First-principles data

PBEsol predicts that As2NbSi2Zr (P4mm, #99) has an intrinsic resistivity at 300 K of 20.7 μΩ·cm.

AM05 predicts that In3P2As (I-4m2) has a calculated direct gap Eg,dir of 0.219 eV.

HSE06 gives MoNV (Imma, #74) a calculated electronic band gap of 0.00 eV.

PET-MAD-S 1.6 (machine-learned potential) predicts that AlB2-type vanadium diboride (+4.5% shear, axes [0001] and [1-100]) has a ΔE vs. the undeformed cell of 10.41 meV atom⁻¹ and a τ of 9.777 GPa.

SOGGA gives AlTi2 (P-62m, #189) a mean atomic volume of 16.2 Å^3/atom.

GW (G0W0 from PBE) gives As3Ca4Na4P (P-43m, #215) a calculated electronic band gap of 2.45 eV.

LDA gives In2MgSr (Fm-3m, #225) (remark: without LO-TO splitting) a highest optical phonon frequency at Γ of 154 cm⁻¹.

HSE06 gives Cl6Fr2ScTl (Fm-3m, #225) a calculated electronic band gap of 4.88 eV.

PBEsol gives MoO8V2 (Cmm2, #35) (-0.75% strain applied along the [010] axis) (remark: doubtful) an average ε∞ of 6.357 and a mean long-wavelength refractive index of 2.521.

PBEsol gives spinel magnesium indium selenide a lowest optical phonon frequency at Γ (imaginary shown as negative) of 36.66 cm⁻¹, a Tr(κL)/3 at room temperature of 3.090 W/mK and a directionally averaged lattice thermal conductivity at room temperature without isotope scattering of 3.104 W/mK.

r2SCAN predicts that AgHgPTe4 (Pc, #7) (remark: doubtful) has an average ε∞ of 13.31 and a mean long-wavelength refractive index of 3.648.

HSE06+D3 predicts that dicyanogen (C2N2) (Pbca, #61) (at p = 4 GPa) has a cell parameter a of 5.582 angstrom, a cell parameter along the b axis of 6.624 angstrom, a lattice constant c of 5.706 angstrom, a density of 1.638 g/cm^3, an average nearest-neighbour interatomic distance of 1.151 angstrom and a shortest C nearest-neighbour distance of 1.151 angstrom.

GAM gives CaMgSe2 (R3m, #160) a lowest optical phonon frequency at Γ (imaginary shown as negative) of 45.03 cm⁻¹.

evGW0@r²SCAN predicts that Ba3MgN2O (P4/mmm) has a calculated electronic band gap of 0.71 eV.

PBEsol gives HfSnTiZr (P4mm, #99) (remark: without LO-TO splitting) a highest optical phonon frequency at Γ of 208 cm⁻¹.

PBEsol predicts that Ta3W2Zr (P4/mmm, #123) has a near-Fermi-level density of states (DOS, window half-width ≈ 0.2 eV) of 0.966 states/eV per atom.